DFT results

Within PET-OMAD-S (machine-learned potential), Bi4Se4I3Br [Pm] (remark: doubtful: the cell and its end members may not have kept one structure) is found to have a mixing enthalpy with respect to Pnma BiSeI and Pnma BiSeBr of 1.978 meV per atom.